DFT results

YMn2Ga2C (P4/mmm), -1% uniaxial strain along [100]
functional: DFT-PBEsol
net spin moment: 0.27 μ_B/atom